RPBE gives a (111)-oriented surface of L1₂-ordered AgPt₃ (9.1 Å thin film) a work function of 5.11 eV. optB86b-vdW gives the (110) surface of MnFePtCo [P4mm] (8.0 Å film) a work function of 4.99 eV.